## hydroxylated α-cristobalite SiO2(101) (4.9 OH/nm², single silanols), etch step (*CH2)(*O)2SiF + H(g) → (*CH2)(*O)SiF• + *OH (H• breaking the Si-O back bond, from the O side; CH2 in place of one of the site's O neighbours), 1.63 nm² surface cell
r2SCAN+rVV10 results
newly formed O–H bond distance in the product state: 0.97 Å

## amorphous In-Ga-Zn oxide (In:Ga:Zn = 3:2:1), O atom (bonded to 2 In and 2 Ga; 2.96 Å from the defect) at an O vacancy holding one H (charge +1; as H on metal; the missing O was bonded to 1 In, 1 Ga and 1 Zn; nearest metals Ga at 1.7 Å, In at 2.0 Å, Zn at 3.2 Å, Ga at 3.2 Å and In at 3.7 Å)
LAK on r2SCAN geometries results
remark: such values missed their lab check; a learned potential made the glass; includes a lasting rearrangement of the glass
NQCC C_Q for ¹⁷O: -2.76 MHz

## C (Fd-3m), Fe on C's site, charge +1, spin 1/2, about D2d symmetry, nucleus: C with 3 C at 1.51 Å and 1 Fe at 1.75 Å, 1.75 Å from the atom with the most spin, mean of 4 alike
hybrid DFT (HSE06) results
isotropic ¹³C hyperfine coupling constant: -26.8 MHz
b(¹³C) (where A∥ = a + 2b): -4.09 MHz
spin-up minus spin-down electron count in the atom's Voronoi cell: -0.056 electrons
l = 0 projected spin population in the atom's PAW sphere: -0.005 electrons
net p-electron spin within the atom's projector augmented-wave sphere: -0.046 electrons

## MgZn7Se8 (F-43m), Pt on Mg's site, an ordered alloy
DFT (r2SCAN) results
remark: this charge state isn't settled
nearest-neighbor Pt-Se distance (charge state +2): 2.45 Å
distance of the Pt atom from the lattice site, charge +2: 0.05 Å
nearest-neighbor Pt-Se distance (charge state +1): 2.47 Å
distance of the Pt atom from the lattice site, charge +1: 0.03 Å

## ZnSe (space group F-43m) doped with 6.9×10²⁰ cm⁻³ Cl occupying 3.12% of the Se sublattice, without spin-orbit coupling, periodic arrangement of neutral dopant atoms, undoped bulk r2SCAN cell dimensions
HSE06 on r2SCAN geometries results
remark: this method missed its lab check; the sampled k-points may miss some valleys
Fermi level relative to the valence band maximum: 3.475 eV
absorption-edge blueshift: 1.225 eV
electron conductivity effective mass: 0.375 m0
intraband plasma frequency: 1.59 eV

## gas-phase oxidative addition of H2O to Cu(acac) giving CuH(acac)(OH), acac: acetylacetonate
ωB97X-D3(BJ) results
remark: a species has a lower, rearranged form
r(O···H) in the product (cleaved bond): 2.03 Å
Mayer bond order of the broken O-H bond in the product: 0.09
interatomic distance R(Cu-O) of the newly created bond in the product: 1.77 Å
product Mayer bond order for the newly created Cu–O bond: 1.03
interatomic distance R(Cu-H) of the newly created bond in the product: 1.41 Å
product Mayer bond order for the newly created Cu–H bond: 0.81

## RbNbO3 (structure type: defect pyrochlore), stress-free, space group Cc
HSE06 on r2SCAN+rVV10 geometries results
remark: not checked against measurements; the defect-pyrochlore cell's phonons weren't tested
calculated band gap: 4.8 eV

## bare Rh(111), Cl atom (in Cl3Si; bonded to Si) of the adsorbed product of the step SiCl4 → SiCl3* + Cl*, coverage 1.01 per nm²
RPBE ΔSCF on r2SCAN+rVV10 geometries results
remark: its lab check passed, but had no case like this; the product may have lower forms
Cl 2p3/2 BE (vs. EF, one-point calibration to experiment): 199.08 eV

## hafnon (HfSiO4), (Si_Hf–Si_Hf) defect complex, lowest-energy structure taken separately for each charge
hybrid DFT (HSE06) results
remark: not checked against measurements
defect relaxation volume for q = 0: -10.0 Å³
formation energy sensitivity to equibiaxial tensile strain in the (001) plane for the defect with charge 0, ∂E_form/∂ε: 77 meV/%
dE_f/dε for uniaxial stress ∥ [100] (ε > 0 in tension, q = 0, min. over orientations): -136 meV/%
maximum ∂E_form/∂ε over orientations, uniaxial tension along [100] with lateral relaxation, charge state 0: 209 meV/%

## B1 MgO, (B_Mg–B_Mg) defect complex, charge +2, Ci symmetry, local vibrational mode: the 3rd highest of 8, shared by the defect's B and B
DFT (r2SCAN) results
remark: its lab check passed, but had no case like this
isotopic shift of the harmonic frequency on replacing both ¹¹B atoms of the defect with ¹⁰B: 40.4 cm-1

## a-InGaZnO (In:Ga:Zn = 1:3:6), O atom (bonded to 2 In and 2 Zn; 2.59 Å from the defect) at an O vacancy holding one H (charge -1; as H on metal; the missing O was bonded to 1 Ga and 3 Zn; nearest metals Ga at 1.8 Å, Zn at 2.0 Å, Zn at 2.0 Å, Zn at 2.6 Å and In at 3.3 Å)
DFT (r2SCAN) results
remark: such values missed their lab check; a learned potential made the glass; it may ionize in a larger cell; metals trap two of the electrons, and in HSE06 such forms are almost never as stable as charge +1; the sign means little, as η is near 1
NQCC C_Q for ¹⁷O: 2.02 MHz
EFG asymmetry parameter η: 0.97

## non-crystalline GeSe, reaction Ge-Se + HF → Ge-F + H-Se of one molecule with one Ge-Se bond, single typical bond, r = 2.4 Å, nearest neighbors 2 Se + 2 Ge for the attacked Ge and 2 Ge for the leaving Se, θ(Ge–Se–Ge) = 96°
transition-state theory on r2SCAN+rVV10 results
remark: not checked against measurements; a learned potential made the glass; the attacked bond doesn't fully break; no tunnelling or back reaction
log10(A/s⁻¹) at 900 °C (ZPE term included in A): 13.2

## breakdown of OC(O)CC(O)O already adsorbed on platinum (111) into CC(O)O* and CO2*
rev-vdW-DF2 results
remark: not checked against measurements
reaction energy for separately adsorbed reactants and products: -0.87 eV

## InGaZnO4 (amorphous, bare surface), N atom (in C2H6N; bonded to 2 C, and to Ga of the surface) of the adsorbed product of the step Hf(NMe2)3* → Hf(NMe2)2* + NMe2* (earlier: Hf(NMe2)4 dissociates at its bond to NMe2), coverage 0.86 × 10¹⁴ cm⁻²
HSE06 ΔSCF on r2SCAN+rVV10 geometries results
remark: not checked against measurements; one small patch, and a learned potential made the glass; the product may have lower forms
N 1s core-level shift with respect to N bound to 2 C and Hf in gas-phase Hf(NMe2)4: 0.59 eV

## aqueous reaction H15FSi10 (SMILES F[Si]12[SiH2][SiH]3[SiH2][SiH]([SiH2][SiH]([SiH2]3)[SiH2]1)[SiH2]2) + HOCl → HCl + H15FOSi10 (SMILES F[Si]12O[SiH2][SiH]3[SiH2][SiH]([SiH2][SiH]([SiH2]3)[SiH2]1)[SiH2]2), non-ionized species at 1 mol·L⁻¹ in pure water, solvent not modeled explicitly
r2SCAN-D4/SMD//B3LYP-D4 results
remark: checked against only a few measurements
ΔG of reaction (25 °C): -407.2 kJ mol⁻¹

## A-La2O3, Fe_La, charge +1, spin 3, about Cs symmetry, nucleus: La with 7 O at 2.31 to 2.68 Å, 5.97 Å from the atom with the most spin
PBEsol on HSE06 geometries results
remark: not a gapped ground state in this method
spin-up minus spin-down electron count in the atom's Voronoi cell: 0.011 electrons

## ZnF2(110) with one added ZnF2 unit, reaction Zn(HCOO)* + F* + HCOOH(g) → Zn(HCOO)2* + HF(g) at the added Zn atom (originally bonded to 5 F), 1.65 nm² cell
RPBE//r2SCAN+rVV10 results
remark: not checked against measurements
reaction energy ΔE for taking up the ligand: 0.06 eV

## a Si vacancy near the interface of SiO2 on 4H-SiC(1-100), 2.8 Å into the 4H-SiC from interface 1, at a site bonded to 4 C
hybrid DFT (HSE06) results
remark: one site in one model; a metastable level; the defect moves or rebonds away from this site; this method missed its lab check; includes rebonding
vertical transition level for charge 0 to -1 above the VBM of 4H-SiC: 3.14 eV
Franck-Condon shift in the final state of the 0 → -1 charge transition: 1.21 eV
vertical transition level for charge -1 to 0 above the VBM of 4H-SiC: 1.03 eV
Franck-Condon shift in the final state of the -1 → 0 charge transition: 0.90 eV
offset ΔQ of the potential energy minima in the configuration coordinate diagram, 0/-1: 10.1 amu^½ Å

## alpha-Al2O3, (Si_Al–C_O) defect complex, lowest-energy structure taken separately for each charge
hybrid DFT (HSE06) results
remark: the supercell may bias an open shell's anisotropy; not checked against measurements
linear strain dependence of the formation energy under in-plane biaxial tension on (001), defect charge +1, Fermi level pinned at the valence band edge: 39 meV/%
strain derivative of the defect formation energy for uniaxial stress along [100] (tensile strain positive), charge state +1, EF at the VBM, minimum over defect orientations: -9 meV/%
formation energy change per unit tensile strain under [100] uniaxial stress, highest value over orientations, q = +1, EF at the valence band maximum: 34 meV/%

## hexagonal Ti3SiC2 (#194), Fe_i diffusion
DFT (r2SCAN) results
remark: not checked against measurements
in-plane migration barrier, (001) plane: 0.63 eV
upper bound on the migration barrier for three-dimensional diffusion: 6.14 eV
solution energy at the highest saddle point, relative to bulk Fe: 1.69 eV

## hexagonal MoC (#187), Pd_C, chemical-potential range limited by precipitation of the pure elements or by vacancies forming spontaneously, without other compounds as competing phases
PBEsol on r2SCAN geometries results
remark: not checked against measurements
Pd impurity formation energy in the Mo-rich limit, referenced to bulk Pd: 6.47 eV
Pd impurity formation energy in the C-rich limit, referenced to bulk Pd: 6.92 eV

## the reaction CO* → C* + O* on Si-terminated NbSi2(10-12) precovered with 11.7 O per nm², 1.53 nm² cell
harmonic transition-state theory on RPBE//rev-vdW-DF2 results
remark: the layer has a lower arrangement that the search missed; the surface itself rearranges; may include a further rebuilding of the surface; any barrier to entering the layer is left out
log10(sr) at 300 °C, with sr the reactive sticking coefficient without blocking by the layer: -2.7

## additional Cl atom in a-Al60Ti40, in one cell, at the most stable site, with nearby atoms Ti 2.34, Ti 2.34, Ti 2.45, Ti 2.63, Al 2.66 Å away, without zero-point energy
DFT (r2SCAN) results
remark: not checked against measurements; a most stable site has a host atom moved to another place, and a lower one may have been missed; a learned potential made the glass
ΔE_sol per atom from Cl2(g) at the lowest-energy site: -0.62 eV

## the reaction Co(iPr-amd)2* → Co(CH3CH(CH3)NC(CH3)NC(CH3)CH3)(iPr-amd)* + H* on Co/Si-terminated CoSi(100) precovered with 20.5 Co per nm², 1.56 nm² cell, iPr-amd: N,N'-diisopropylacetamidinate
rev-vdW-DF2 results
r(C···H) of the scissile bond in the transition structure: 1.49 Å
magnitude of the imaginary vibrational wavenumber at the saddle point, slab kept rigid: 864 cm-1
net atomic Bader charges summed over the adsorbate in the transition state: -0.74 e
ZPVE correction to the forward barrier height: -0.19 eV

## hexagonal Ru (#194), W_Ru + N_i defect complex, 96-site supercell, pair separation 2.02 Å, 4 common host neighbors, N coordinated by 5 Ru
DFT (r2SCAN) results
shortest nitrogen-ruthenium distance: 2.00 Å

## post-reaction complex of the ligand exchange CoCl2 + Zn(C2H5)2 → Co(C2H5)Cl + Zn(C2H5)Cl in the gas phase, spin-3/2 state
PW6B95-D3(BJ)//ωB97X-D3(BJ) results
remark: not checked against measurements
enthalpy minus the summed enthalpies of the isolated reactants, all at 298 K: -120.8 kJ mol⁻¹

## additional C atom in a-TaC, in one cell, at the highest saddle of the easiest endless path, with nearby atoms Ta 2.03, Ta 2.04, Ta 2.05, C 2.06, Ta 2.15 Å away, without zero-point energy
RPBE on rescaled r2SCAN geometries results
remark: not checked against measurements; exchange with the host's own atoms wasn't searched, and may be easier; for H in metallic glasses such barriers are mostly above the measured ones; a learned potential made the glass
permeation activation energy per atom relative to diamond: 2.69 eV
activation barrier for diffusion: 2.71 eV

## β-Ga2O3, (Si_Ga–Ca_Ga) defect complex, charge +1, spin 1/2, on the Ga site with 4 O at a mean 1.84 Å and the Ga site with 6 O at a mean 2.00 Å, about C1 symmetry, nucleus: O with 3 Ga at 1.86 to 1.97 Å, 2.71 Å from the atom with the most spin
PBEsol on HSE06 geometries results
isotropic ¹⁷O HFCC: -6.54 MHz
¹⁷O anisotropic HFCC A_aniso (A∥ = A_iso + 2A_aniso): -12.5 MHz
¹⁷O quadrupole coupling constant: 6.03 MHz
spin-up minus spin-down electron count in the atom's Voronoi cell: 0.078 electrons

## reaction Cu(dmap)2(g) + 2 Al(C2H5)3(g) → Cu(s) + 2 Al(C2H5)2(dmap)(g) + 2 C2H4(g) + H2(g), dmap: 1-dimethylamino-2-propoxide
rev-vdW-DF2 results
remark: this method missed its lab check, putting depositions too far uphill
electronic contribution to the reaction energy: -3.04 eV
Gibbs free energy of reaction at 200 °C and 1 bar partial pressure of each gas: -4.22 eV
Gibbs free energy of reaction at 300 °C and 1 bar partial pressure of each gas: -4.42 eV
Gibbs free energy of reaction at 400 °C and 1 bar partial pressure of each gas: -4.62 eV

## amorphous In-Zn mixed oxide with a molar In-to-Zn ratio of 5:1, O atom (neighbours Zn at 1.88 Å (which has 4 O), In at 2.02 Å (5 O), In at 2.08 Å (6 O); 3.49 Å from the defect) at an O vacancy (charge +2; the missing O was bonded to 4 In; nearest metals In at 2.3 Å, In at 2.7 Å, In at 2.7 Å, In at 2.9 Å and In at 3.5 Å)
DFT (r2SCAN) results
remark: such values missed their lab check; a learned potential made the glass; includes a lasting rearrangement of the glass
NQCC C_Q for ¹⁷O: 6.05 MHz
EFG asymmetry parameter η: 0.13

## decomposition of surface-bound AlHCl2 to surface-bound AlCl2 and hydrogen adatom on Co(0001)
RPBE//rev-vdW-DF2 results
remark: a bond is so stretched that an adsorbate may be little more than its pieces; no saddle, as the path falls straight to the products; the top lies below the separated reactants or products
barrier along the proposed path, relative to the adsorbed reactant: -0.11 eV

## Ge–Si oxidation by ClO⁻(aq) in SiGe modeled as the GeH3-SiH3 cluster, concerted oxidation with 3 additional explicit waters, etchant concentration 1 mol L⁻¹
ωB97M-V/SMD//B3LYP-D4 results
remark: this method missed its lab check; the change with temperature is unreliable; only the oxidant's O transfer was searched, and its Cl transfer may be much faster; ωB97M-V's barriers for Ge and SiGe are far above those from measured etch rates
Δ‡G at 80 °C (greatest increase from the reactants or any preceding local minimum): 71.8 kJ mol⁻¹
log10(k_Eyring/s⁻¹) per bond at 80 °C with 1 mol/L etchant: 2.2